DFT results

formula; space group; case; method; remark; result
fluorinated α-phase Al2O3(0001) with 15.3 F per square nanometre; -; reaction Al(OiPr)* + 2 F* → Al vacancy + AlF2(OiPr)(g) at a top Al atom (originally bonded to 3 O and 3 F), 1.37 nm^2 surface supercell; ωB97M-V//r2SCAN+rVV10; not checked against measurements; etch product desorption energy 4.97 eV
dissociation of adsorbed cyclo[C(CH2CH3)(SiCl3)CHCHCHCH] into adsorbed EtCp and SiCl3 on the Ni-terminated δ-Ni2Si(100) surface (lattice parameters b < a < c); -; -; RPBE//rev-vdW-DF2; not checked against measurements; Δ_rE for separately adsorbed species -1.00 eV
amorphous HfO2 film on amorphous SiO2; -; "Si atom (bonded to 4 O at 1.58 to 1.63 Å; 3.4 Å from the defect's centre; 1.5 Å into the amorphous SiO2 from the interface) at Ti on Hf's site (charge 0; 0.4 Å into the amorphous HfO2 from the interface) in a stack"; HSE; one small model of the interface; IAO atomic charge of silicon in the electronic ground state 1.80 e
Σ11 (332)[1-10] symmetric tilt grain boundary in CsCl-type NiAl; -; -; r²SCAN; -; largest interstitial site radius, taken to the nearest atomic centre rather than the atom's surface 1.89 Å
Si(100) 2×1 with both atoms of every dimer bearing one H; -; etch step (*Si)2(*SiH)SiCl + Cl(g) → Si-Cl-Si, with the radical bridging the two atoms whose bond has parted (Cl• breaking the Si-Si dimer bond), 1.18 nm^2 surface supercell; rev-vdW-DF2//r2SCAN+rVV10; "not checked against measurements; its electronic state is in doubt; without the halogen atom's spin-orbit coupling"; ΔE from the separated reactants to the product -1.70 eV
monoclinic (P21/c) HfO2 with Sc on 6.25% of the cation sites, compensating vacancies on 1.56% of the O sites and uncompensated vacancies on 3.12% of the O sites; -; stress-free, one quasi-random Hf30Sc2O61 cell; HSE; not checked against measurements; "shortest pseudocubic lattice parameter 5.126 Å; second-longest pseudocubic lattice parameter 5.165 Å; max(a_pc, b_pc, c_pc) 5.284 Å"
gas-phase reaction AlMe2(OiPr) → AlMe(OiPr) + Me; -; -; PBE0-D3(BJ); not checked against measurements; "BDE at 298 K 331.9 kJ/mol; ΔS of reaction at T = 298 K and p = 1 bar 152 J/(mol K)"
amorphous In-Zn mixed oxide with a molar In-to-Zn ratio of 1:1; -; "O atom (bonded to 3 In and 1 Zn; 3.13 Å from the defect) (the lower in coupling of 2 such) at an O vacancy (charge 0; the missing O was bonded to 2 In and 3 Zn; nearest metals Zn at 1.7 Å, In at 2.0 Å, Zn at 2.2 Å, Zn at 2.6 Å and In at 2.6 Å)"; HSE06 on r2SCAN geometries; "such values missed their lab check; a learned potential made the glass"; nuclear quadrupole coupling constant C_Q of ¹⁷O -1.91 MHz
dissociation of TaHCl4⁻ into TaCl4 and H⁻ in the gas phase; -; -; ωB97M-V//ωB97X-D3(BJ); not checked against measurements; fragmentation energy at 0 K 3.93 eV
CH2NHC adsorbate on Ru(10-11); -; -; rev-vdW-DF2; -; "q_ads (Bader) -0.68 e; ΔΦ (after minus before adsorption) at one adsorbate per 0.93 nm² -0.69 eV; highest harmonic wavenumber of the adsorbate 3349 cm⁻¹"
gas-phase dissociative ionization e⁻ + BH(OEt) → B(OEt)⁺ + H + 2 e⁻; -; -; CCSD(T)//ωB97X-D3(BJ); not checked against measurements; thermochemical onset at 0 K 11.12 eV
dehydrated a-SiO2 surface carrying free OH groups (1.4 per nm²) alongside strained, exposed Si atoms; -; C atom (bonded to H, O and C) of intact adsorbed butanal, 0.69 nm⁻² coverage; HSE06 ΔSCF on r2SCAN+rVV10 geometries; "its lab check passed, but had no case like this; one small patch, and a learned potential made the glass; the surface is metastable, as it has a lower form; at best metastable, as a reacted form is lower; less sure, as electrons probably drifted into a level that the hole pulls down"; BE(C 1s) relative to E_vac of the surface prior to adsorption (single-line experimental calibration) 295.03 eV
As on S's site in free-standing monolayer 1T-ZrS2; -; -; HSE; such sites, shapes and spins missed their lab check; "total spin moment, charge state +2 1 μ_B; separation between the As atom and its closest neighbour, S, for q = +2 2.27 Å; Bader charge of the As atom in charge state +2 0.01 e; total spin moment, charge state +1 0.0 μ_B; separation between the As atom and its closest neighbour, S, for q = +1 2.29 Å; Bader charge of the As atom in charge state +1 -0.48 e"
gallium mononitride (GaN); #186; Na_i at the I1 fault lying in the (0001) plane, net charge +1 e; r²SCAN; not checked against measurements; "minimum segregation energy over sites in the planar fault, for the side of the polar fault on which the defect has the lower energy, negative if bound to the fault 0.948 eV; dopant segregation energy at the most favorable site near the fault, taken from the side of the polar fault with the lower dopant energy, negative values meaning segregation is favored 0.006 eV"
the reactant complex of the gas-phase protolysis Cu(Me-amd) + HCl → CuCl + HMe-amd; -; "singlet; HMe-amd: N,N'-dimethylacetamidine, Me-amd: N,N'-dimethylacetamidinate"; ωB97X-D3(BJ); -; "separation of the hydrogen and nitrogen atoms between which the reaction forms a bond 4.10 Å; Mayer bond order for the hydrogen–nitrogen bond established in the course of the reaction 0.00"
gaseous Rh(C5Me5); -; name: (pentamethylcyclopentadienyl)rhodium; PBE0-D3(BJ)//ωB97X-D3(BJ); the singlet is spin-contaminated, so the true gap is probably about twice this; electronic energy difference (singlet minus triplet) 0.24 eV
rutile germanium(IV) oxide; -; V_O-Si_Ge complex, charge +2, atom: Ge with 5 O at 1.77 to 1.87 Å, 2.1 Å from the defect; r²SCAN; -; "Ge Bader charge q (ground state) 2.51 e; Bader charge difference Δq of Ge (defective minus pristine crystal) -0.07 e"
gas-phase reaction SiCl3N(C(CH3)(NCH(CH3)2))(CH(CH3)2) → SiCl3N(C(CH3)(NCH(CH3)2))(CHCH3) + CH3; -; -; a collision-limit estimate on ωB97M(2)//PBE0-D3(BJ) with Lindemann falloff; not checked against measurements; log₁₀ k_ub (s⁻¹), upper bound at T = 300 °C and p(N2) = 100 Pa -10.4
zinc blende GaN with Zn on 4.17% of the cation sites and Nb on 2.08% of the cation sites; -; stress-free, one quasi-random Ga45Zn2NbN48 cell; r2SCAN+rVV10; -; "effective CN of Ga 4.0; average bond length of Ga 1.944 Å; effective CN of Nb 4.0; average bond length of Nb 1.947 Å; effective CN of Zn 4.0; average bond length of Zn 2.014 Å"
an adlayer of OH on Ni/Si-terminated NiSi(111); -; 1.16 nm² cell; optB88-vdW//rev-vdW-DF2; "not checked against measurements; the surface itself rearranges; may be far too high, as forms that rebuild the surface were set aside"; "average formation energy per adsorbate at a coverage of 13.8 nm⁻², relative to gas-phase H2O and H2 -0.99 eV; average formation energy per adsorbate at a coverage of 14.7 nm⁻², relative to gas-phase H2O and H2 -0.95 eV"
SiPh(OMe)3 adsorbed on bare α-MoO3(010); -; associative (non-dissociative) adsorption at 0.77 nm⁻²; RPBE-D3//r2SCAN+rVV10; not checked against measurements; E_ad (negative values indicate attraction to the surface) -0.59 eV
CH3CH(ads) on TiN(100) with N/Ti termination; -; -; RPBE//rev-vdW-DF2; the same calculation in rev-vdW-DF2 missed its lab check; energy of formation from CH4(g) and H2(g) 3.24 eV
amorphous In-Ga-Zn oxide (In:Ga:Zn = 2:1:2); -; "O atom (bonded to 3 In and 1 Zn; 3.48 Å from the defect) at an O vacancy holding one H (charge +1; as H on metal; the missing O was bonded to 3 In; nearest metals In at 2.1 Å, In at 2.1 Å, In at 2.6 Å, In at 3.3 Å and Zn at 3.5 Å)"; r²SCAN; "not checked against measurements; a learned potential made the glass; without the cell's charged background, about 0.2 eV higher per unit of positive charge; with the core hole its sign may differ"; "O 1s XPS binding energy shift (initial-state approximation) referenced to the mean of all O sites in the defect-free film -0.08 eV; initial-state O 1s core-level binding energy shift relative to the same atom in the defect-free structure 0.07 eV"
gas-phase reaction Hf(NEtMe)4 → Hf(NHMe)(NEtMe)3 + C2H4; -; -; r2SCAN-D4//PBE0-D3(BJ); not checked against measurements; enthalpy change of the reaction at 298 K 80.5 kJ/mol
(0001) surface of β-Si3N4 with 6.0 OH and 6.0 NH groups per square nanometre; -; reaction O-H* + Hf(MeCp)2Me(OMe) → O-Hf(MeCp)2(OMe)* + CH4 (Hf(MeCp)2Me(OMe) = methoxo(methyl)bis(methylcyclopentadienyl)hafnium), lateral cell area 1.50 nm², under 10 Pa of gas; transition-state theory on r2SCAN+rVV10; "this method missed its lab check on sticking probabilities; a lower path may exist; the slab has a lower form; with estimated vibrations"; "log10 of net reaction events per site per second at 150 °C, disregarding competing reactions 0.9; log10 of net reaction events per site per second at 250 °C, disregarding competing reactions 0.4; log10 of net reaction events per site per second at 350 °C, disregarding competing reactions 0.1; log10 of net reaction events per site per second at 450 °C, disregarding competing reactions -0.1"
isolated neutral H–Rb diatomic system; -; most stable electronic state found; scalar-relativistic r2SCAN; -; "energy of the next electron configuration found above the lowest at 1 Å separation 0.01 eV; energy of the next electron configuration found above the lowest at 1.1 Å separation 0.38 eV; energy of the next electron configuration found above the lowest at 1.2 Å separation 0.81 eV"
gaseous AsO2⁻; -; singlet, anion of: arsenic dioxide; ωB97X-D3(BJ); -; "harmonic wave number ν̃ of vibration 1 of 3 in order of increasing energy 358 cm⁻¹; harmonic wave number ν̃ of vibration 2 of 3 in order of increasing energy 933 cm⁻¹; harmonic wave number ν̃ of vibration 3 of 3 in order of increasing energy 940 cm⁻¹"
clean (110) surface of molybdenum; -; "TaCl5 adsorbed on a full inhibitor layer of aniline (bound by aniline → C6H6N* + ½ H2; 2.6 per nm²), lateral cell area 1.54 nm², under 10 Pa of gas"; transition-state theory on rev-vdW-DF2//r2SCAN+rVV10; "not checked against measurements; with estimated vibrations"; common logarithm of the fraction of sites occupied by the intact molecule at equilibrium at 400 °C, disregarding reactions -8.1
perovskite (BaTiO3)_8 cell with Y occupying 1 and Ta occupying 1 of the Ti positions; -; lowest-energy configuration found, zero stress, space group Cm, pseudocubic axes with a ≤ b ≤ c; LDA; "not checked against measurements; the cell is polar, so this may be a frozen ferroelectric's response; includes local shifts around the defects"; formal-charge ionic polarization 22.5 μC cm⁻²
gaseous GeH(OMe)3; -; name: trimethoxygermane; ωB97M-V without VV10//ωB97X-D3(BJ); -; molecular dipole moment 1.42 D
bulk MgCl2 crystal; R-3m; etch reaction MgCl2(s) + 2 HNMe2(g) → Mg(NMe2)2(g) + 2 HCl(g); r2SCAN+rVV10; -; overall reaction energy per removed atom 6.04 eV
isolated neutral Ru–Hg diatomic system; -; most stable electronic state found; scalar-relativistic r2SCAN; -; "energy of the next electron configuration found above the lowest at 0.4 Å separation 0.28 eV; energy of the next electron configuration found above the lowest at 0.45 Å separation 0.37 eV; energy of the next electron configuration found above the lowest at 0.6 Å separation 0.85 eV; energy of the next electron configuration found above the lowest at 0.7 Å separation 0.43 eV; energy of the next electron configuration found above the lowest at 0.8 Å separation 0.03 eV; energy of the next electron configuration found above the lowest at 0.9 Å separation 0.33 eV"